Calculated properties

At the HSE06-D3(BJ)//r²SCAN+rVV10 level, the etch step (*Sb)2(*SbF)GaF → the surface without it + GaF(g) (GaF leaving; once the site has reacted with 1 F2) on adsorbate-free GaSb(110) (1.58 nm² cell) (remark: not checked against measurements; it's only for a move to another site) shows a reaction energy (to the adsorbed products, before desorption) of 0.98 eV. According to rev-vdW-DF2, the reaction O2* → 2 O* on Ru(10-15) precovered with 0.6 cymene per nm² (1.69 nm² cell, cymene: p-cymene) (remark: not checked against measurements; an adsorbed state may be short-lived; it may split as it lands; the search may have missed a lower arrangement of the layer) has a reaction energy (each species adsorbed separately) of -3.47 eV. At the RPBE//rev-vdW-DF2 level, the reaction CH3CH2CH2* → CH3CHCH2* + H* on Mo/Si-terminated tetragonal MoSi2(110) (remark: not checked against measurements) shows a reaction energy (each species adsorbed separately) of 0.30 eV. According to r²SCAN+rVV10//rev-vdW-DF2, the reaction CoCl2* → CoCl* + Cl* on Co/Si-terminated CoSi(100) precovered with 5.1 I per nm² (1.17 nm² cell) (remark: this method puts whole depositions too far uphill; the energy of spin polarization is rev-vdW-DF2's; the layer rearranges into a higher form than its reference, and a lower one may exist; the search may have missed a lower arrangement of the layer; the slab's lower magnetic state isn't used) has a reaction energy (each species adsorbed separately) of 0.09 eV.